CHCCHCC adsorbed on Ir(100) was studied in rev-vdW-DF2 (remark: this method missed its lab check), where its energy of formation from CH4(g) and H2(g) equals 5.05 eV.

Within r2SCAN with half a core hole, an O atom (neighbours Ga at 1.82 Å (which has 4 O), Zn at 1.97 Å (4 O), In at 2.11 Å (5 O)) in amorphous phase of In-Ga-Zn-O with 3:1:1 cation stoichiometry (defect-free, quenched sample 7, 1 eV broadening, energy scale calibrated to ZnO's measured peak) (remark: such values missed their lab check; a learned potential made the glass) is found to have an O K-edge absorption threshold (taken at a cross-section of 0.25 Mb) of 531.93 eV, an O K-edge absorption centroid position in the 528–548 eV window of 538.71 eV, an energy of the 1st of 2 peaks in the oxygen K-edge X-ray absorption spectrum of 536.1 eV and an energy of the 2nd of 2 peaks in the O K-edge XANES of 540.7 eV.

Within HSE06-D3(BJ)//r2SCAN+rVV10, the reaction GaCl2* → GaCl* + Cl* (decomposition of an adsorbed fragment; the group's Cl moves to a surface Al atom that is three or more bonds from its site, and its Ga atom bonds to a surface N atom that is two bonds from its site) at two bonded surface atoms (Al-H and N-GaCl2) on otherwise clean AlN(10-10) (1.23 nm² cell) (remark: its k-points omit Γ, so the gap may be too wide; the initial surface has a lower form; the surface rearranged as it relaxed) is found to have a calculated HOMO–LUMO gap of the thin slab before reaction (including surface states) of 3.73 eV, a pre-reaction HOMO level of the slab relative to E_vac of -6.31 eV and an E_LUMO of the slab vs. vacuum (before the step) of -2.59 eV.

Within DFT-r2SCAN, a Ga atom (bonded to 5 O; to 4 O without the defect; 2.92 Å from the defect) at interstitial H (charge +1; as a hydroxyl; nearest metals Ga at 2.3 Å, Ga at 2.4 Å, Ga at 2.7 Å, Ga at 2.9 Å and Ga at 3.0 Å) in amorphous ternary oxide containing gallium and zinc in a mole ratio of 5 to 1 (remark: such values missed their lab check; a learned potential made the glass; the sign means little, as η is near 1) is found to have a nuclear quadrupole coupling constant C_Q of ⁷¹Ga of 22.0 MHz and an EFG asymmetry parameter η of 0.97.

Within DFT-HSE06, Al-site Au in α-aluminum(III) oxide (R-3c) (charge 0, spin 1, about C3 symmetry, nucleus: Al with 6 O at 1.82 to 1.99 Å, 3.25 Å from the atom with the most spin, mean of 3 alike) (remark: the isotropic part lacks core polarization) is found to have an a_iso(²⁷Al) of -2.37 MHz and a ²⁷Al anisotropic hyperfine constant b (A∥ = a + 2b) of 0.38 MHz.

O-site N adjacent to Hf-site Y in baddeleyite-type hafnium(IV) oxide (charge -1, spin 1/2, on the O site with 4 Hf at a mean 2.20 Å, about C1 symmetry, nucleus: Hf with 6 O at 2.06 to 2.24 Å and 1 N at 2.22 Å, 2.22 Å from the atom with the most spin) was studied in r2SCAN on HSE06 geometries (remark: this charge is never the stable one; the isotropic part lacks core polarization), where its isotropic hyperfine coupling constant of ¹⁷⁷Hf equals -20.6 MHz and its dipolar ¹⁷⁷Hf hyperfine coupling constant T (A∥ = a_iso + 2T) equals -1.03 MHz.

Within LAK on r2SCAN geometries, an O atom (bonded to 1 Ga and 2 Zn; 2.96 Å from the defect) at interstitial H (charge -1; as a hydroxyl; nearest metals Ga at 2.4 Å, Zn at 2.5 Å, Ga at 2.7 Å, Zn at 2.8 Å and Ga at 2.9 Å) in amorphous Ga-Zn oxide (Ga:Zn = 2:1) (remark: such values missed their lab check; a learned potential made the glass; metals trap two of the electrons; includes a lasting rearrangement of the glass) is found to have a ¹⁷O quadrupolar coupling constant C_Q of 5.20 MHz.

the reaction Rh(Me-amd)(CO)* → Rh(Me-amd)* + CO* on Si-terminated MnP-type RhSi(011) (axes b < a < c) precovered with 15.2 Si per nm² (1.58 nm² cell, Me-amd: N,N'-dimethylacetamidinate) was studied in harmonic transition-state theory on r2SCAN+rVV10//rev-vdW-DF2 (remark: the same calculation in rev-vdW-DF2 missed its lab check on clean surfaces' barriers; the surface itself rearranges; the barrier may be far too high, as the path may not begin at the reactant's lowest pose), where its log₁₀(k_−1/s⁻¹), reverse step, per site with θ = 1 for each reacting adsorbate, T = 300 °C equals 9.3.

Within ωB97M-V/SMD//B3LYP-D4, aqueous Si-C bond breaking by two HF etchant molecules in the Si(OH)F2-CH3 cluster model of low-k carbon-doped oxide (3 further explicit waters, etchant at 1 mol/L, its parts already together, associative path) (remark: this method missed its lab check; a structure keeps a stray imaginary mode) is found to have a Gibbs energy of the first transition state relative to the separated reactants (2 Si-F bonds form and 3 H transfers, 25 °C) of 132.0 kJ/mol.

Within DFT-PBEsol, polar orthorhombic (Pca21) HfO2 with In on 6.25% of the cation sites and compensating vacancies on 1.56% of the O sites (clamped to the polar phase's (111) plane at 0% biaxial strain, in its own lowest orientation, one quasi-random Hf30In2O63 cell) (remark: not checked against measurements) is found to have a pseudocubic short-axis length of 5.028 Å, an intermediate pseudocubic lattice parameter of 5.058 Å and a maximum pseudocubic lattice parameter of 5.238 Å.

gas-phase SiH2Cl2 activation by Pt(CH3)2(CO)2 through oxidative addition to yield PtH(SiHCl2)(CH3)2(CO)2 was studied in PW6B95-D3(BJ)//ωB97X-D3(BJ) (remark: the same calculation in ωB97M-V missed its lab check on activation energies), where its singlet TS enthalpy relative to isolated reactants (T = 298 K) equals 77.9 kJ mol⁻¹.

An In atom (bonded to 6 O; 2.83 Å from the defect) at interstitial H (charge -1; as a hydroxyl; nearest metals In at 2.6 Å, In at 2.7 Å, In at 2.8 Å, In at 2.8 Å and In at 2.9 Å) in amorphous In2O3 was studied in DFT-r2SCAN (remark: such values missed their lab check, which had only other elements; a learned potential made the glass; metals trap two of the electrons, and in HSE06 such forms are almost never as stable as charge +1; includes a lasting rearrangement of the glass), where its quadrupole coupling constant C_Q of ¹¹⁵In equals -280 MHz and its EFG asymmetry parameter η equals 0.42.

Within HISS + one-dimensional multiphonon theory with HSE06 coupling, a B vacancy defect in h-boron nitride (net spin 1 μB at charge -2 and 0 μB at charge -3, in a metastable form at charge -3) (remark: an unsure charge correction; the repulsion is overstated; such values missed their lab check badly, and real capture can be far faster) is found to have an electron-capture cross section of the -2 charge state at 300 K, direct multiphonon process of 1.4e-23 cm².

Within r2SCAN+rVV10, the band of the Si-O stretch of O bonded to Hf and Si (the higher in wavenumber of 2 such; one mode per cell) at the reacting site after the step (O)2Hf(NEtMe)2* + H2O → (O)2Hf(NEtMe)(OH)* + HNEtMe (earlier: Hf(NEtMe)4 binds at O-H and loses NEtMe as HNEtMe, then the grafted group loses NEtMe as HNEtMe to another O-H) on amorphous SiO2 with 4.1 OH per nm² (1.5 nm² cell) (remark: such values missed their lab check in r2SCAN+rVV10; one small patch, and a learned potential made the glass; the product may have lower forms) is found to have a harmonic frequency ω of 1066 cm-1 and a harmonic frequency with H replaced by D of 1061 cm-1.

The reaction N-H* + N-Sn(NMe2)3* → (N)2Sn(NMe2)2* + HNMe2 (later ligand exchange; following N-H* + Sn(NMe2)4 → N-Sn(NMe2)3* + HNMe2; the grafted Sn is bonded to one NH of the surface) on β-Si3N4(0001) slab with 6.0 NH2 and 6.0 NH surface sites per nm² (1.50 nm² cell) was studied in rev-vdW-DF2//r2SCAN+rVV10 (remark: r2SCAN+rVV10 missed its lab check on barriers; may be largely strain), where its activation energy equals 1.09 eV and its Ea,rev (from adsorbed products) equals 0.86 eV.

A Ni interstitial in zinc-blende indium monoantimonide (F-43m) was studied in DD-RSH-CAM (remark: a lower state may be missing; a further charge may be stable; this method missed its lab check), where its lowest thermodynamically stable charge state equals 0.00 e.

An O atom (of a hydroxyl; neighbours Zn at 1.98 Å (which has 4 O), Zn at 2.00 Å (4 O), Zn at 2.13 Å (4 O); H at 0.968 Å; 0.97 Å from the defect) at interstitial H (charge +1; as a hydroxyl; nearest metals Zn at 2.5 Å, Zn at 2.5 Å, Zn at 2.6 Å, Zn at 2.7 Å and Zn at 2.8 Å) in amorphous ternary oxide containing indium and zinc in a mole ratio of 1 to 5 (1 eV broadening, energy scale calibrated to ZnO's measured peak) was studied in LAK with a full core hole on r2SCAN geometries (remark: not checked against measurements; a learned potential made the glass; includes a lasting rearrangement of the glass), where its O K-edge absorption cross section at the 1st of 3 peaks equals 1.28 Mb, its oxygen K-edge photoabsorption cross section at peak 2 of 3 equals 0.95 Mb and its σ_peak (O K-edge XAS, peak 3 of 3) equals 0.51 Mb.

Within r2SCAN ΔSCF on r2SCAN+rVV10 geometries, a Mo atom (bonded to 6 F, and to N of the surface) of intact adsorbed MoF6 on bare GaN(10-10) (coverage 1.01 per nm²) (remark: its lab check passed, but had no case like this; its calibration, in a metal, may not carry over; less sure, as electrons probably drifted into a level that the hole pulls down; functionals disagree widely; less sure for a transition metal in a compound) is found to have a Mo 3d5/2 binding energy (referenced to the vacuum level of the adsorbate-free surface, calibrated to one measured line) of 237.97 eV.

Within DFT-PBEsol, Si on W's site at the 1/2⟨111⟩ edge dislocation in W (Im-3m) (Burgers vector 1/2⟨111⟩, line along ⟨112⟩, glide plane (110), one defect per 7.7 Å of line) is found to have a distance of the lowest-energy site from the dislocation core centre of 0.7 Å.

a freestanding Hf0.5Zr0.5O2 membrane with (101) faces and 6 cation layers, derived from the tetragonal P42/nmc polymorph (indexed on a 3.6 × 3.6 × 5.2 Å cell, Hf and Zr in alternate planes, bare, doped with 1 Be for Hf and 1 O vacancy per 45 Å² cell, dopants in the outermost cation layer) was studied in r2SCAN+rVV10 (remark: not checked against measurements; the doped film is only metastable), where its Be solution energy with wurtzite BeO as the Be source and monoclinic HfO2 as the sink equals 1.056 eV per Be and its vacuum-level step change ΔΔE_vac (doped minus undoped, dopant side minus opposite side) equals -0.07 eV.

Within r2SCAN+rVV10, a bilayer of MoSSe (Se-Mo-S from the bottom) on MoSSe (S-Mo-Se from the bottom) with its upper layer shifted 1/6 of the cell's long diagonal from AbA AbA stacking (under a vertical pressure of 8 GPa, sites lettered from the bottom, anions in capitals, AbA BcB is at 1/3) (remark: not checked against measurements) is found to have a ΔH relative to AbA BcB of 179.19 meV per unit cell, a vdW gap d_vdW (atomic plane to atomic plane) of 3.061 Å and an out-of-plane potential difference (top minus bottom, in vacuum) of -21.9 mV.

the reaction Cu(P(CH3)3)(Cp)* → Cu(P(CH3)3)* + (Cp)* on Al-terminated θ-CuAl2(001) precovered with 6.0 C2H5 per nm² (1.83 nm² cell) was studied in harmonic transition-state theory on RPBE//rev-vdW-DF2 (remark: the saddle has no imaginary mode on a rigid slab; the surface itself rearranges; the layer rearranges into a higher form than its reference, and a lower one may exist; the search may have missed a lower arrangement of the layer; getting through the layer probably has a higher barrier; may be too fast, as any rise to the separated fragments isn't counted), where its log10 of the unblocked reaction probability per gas-surface encounter at 300 °C (no blocking by the layer) equals -49.3.

rock salt AlN with Zn on 4.17% of the cation sites and O on 4.17% of the anion sites (stress-free, one quasi-random Al46Zn2N46O2 cell) was studied in DFT-r2SCAN (remark: the same calculation in r2SCAN+rVV10 missed its lab check), where its energy relative to the wurtzite-type (B4) structure equals 357.9 meV per formula unit.

breaking of the Si–O bond in the SiO2 model compound SiF3-OSi(OH)3 by the HO2⁻ ion (its O–O bond remaining unbroken) under aqueous conditions (3 further explicit waters, etchant at 1 mol/L, associative path) was studied in PBE0-D3(BJ)/SMD//B3LYP-D4 (remark: this method missed its lab check), where its Δ‡G at 25 °C (greatest increase from the reactants or any preceding local minimum) equals 48.0 kJ mol⁻¹ and its log10 of the Eyring rate constant per bond (s⁻¹) at 25 °C and 1 M etchant equals 4.4.